## AlPt5P (P4/mmm)
PBEsol results
calculated energy band gap: 0.00 eV

## orthorhombic Ti (Fddd, No. 70)
HSE06 results
calculated energy band gap: 0.00 eV
measured: Ti (hexagonal): band gap 0 eV (a metal, no gap)

## AlNbO4 (Pnc2), +2.4% uniaxial strain along [100], other dimensions held
PBEsol results
calculated energy band gap: 3.01 eV

## rhombohedral Sc6WO12 (R-3, No. 148)
r2SCAN results
calculated energy band gap: 3.63 eV

## cubic Ta7In (Fm-3m, No. 225), at the lattice parameters of Zr7In
HSE06 results
calculated energy band gap: 0.00 eV

## rhombohedral Pb3Sn2S3Se2 (R3m, No. 160)
r2SCAN results
remark: doubtful: the cell's symmetry or starting geometry may have kept it from a lower structure
calculated energy band gap: 0.20 eV

## trigonal Sr3Ag2Mg2P4 (P-3m1, No. 164), (10-10) biaxial strain, ε∥ = +2%, ε⊥ = 0
r2SCAN+rVV10 results
calculated energy band gap: 0.47 eV

## monoclinic Ca4Cd2SbAsBi2 (Cm, No. 8), at the lattice parameters of Ca4Zn2SbAsBi2
GW (G₀W₀@r2SCAN) results
calculated energy band gap: 1.03 eV

## monoclinic Sr2MnPbTe4 (P2/m, No. 10)
DD-RSH-CAM results
calculated energy band gap: 2.06 eV

## triclinic YLu3S8 (P1, No. 1), at the lattice parameters of YSc3S8
HSE06 results
calculated energy band gap: 2.58 eV

## Hf2PtSe3Te3 (Cm), -3% uniaxial strain along [010]
r2SCAN+D3(BJ)-ATM+SOC results
remark: doubtful: the gap is so narrow that the bands may be crossed or inverted
calculated energy band gap: 0.09 eV

## InSb3STe5 (Pm), on the lattice of BiSb3STe5
HSE06+D3(BJ) results
calculated energy band gap: 0.20 eV

## trigonal BaLa (P-3m1, No. 164)
HSE06 results
calculated energy band gap: 0.00 eV

## rhombohedral LaAlO3, biaxial ε∥ = +1.6%, (10-10) plane
B3LYP results
calculated energy band gap: 5.69 eV
measured: unstrained LaAlO3 (perovskite, R-3c): band gap 5.6 eV

## rhombohedral MgSc2HfO6 (R3, No. 146)
SCAN results
calculated energy band gap: 5.16 eV

## tetragonal Al4C2SSe (I-4, No. 82)
DD-PBE0 results
calculated energy band gap: 2.41 eV